First-principles data

## glassy InGaZnO4, O atom (bonded to 2 In and 1 Ga; 2.69 Å from the defect) at interstitial H (charge -1; as a hydroxyl; nearest metals Ga at 2.3 Å, In at 2.8 Å, In at 2.9 Å, In at 3.2 Å and In at 3.3 Å)
DFT-r2SCAN results
remark: such values missed their lab check; a learned potential made the glass; it may ionize in a larger cell; metals trap two of the electrons, and in HSE06 such forms are almost never as stable as charge +1
¹⁷O quadrupole coupling constant (C_Q): 5.18 MHz
EFG asymmetry parameter η: 0.39